{"formula": "Ba₃BiO₃Cl₃", "sg": "Pnma", "xc": "r²SCAN+rVV10", "electrons per atom (filled shells, O 2p)": 5.2, "band centre from the valence band top (filled shells, O 2p) [eV]": -1.04, "electrons per atom (filled shells, Cl 3p)": 5.8, "band centre from the valence band top (filled shells, Cl 3p) [eV]": -1.96}
{"formula": "Ba2Ni2Au", "sg": "Immm", "xc": "r2SCAN", "wavelength (dip in reflectance) [nm]": 390, "reflectance (dip in reflectance) [%]": 46}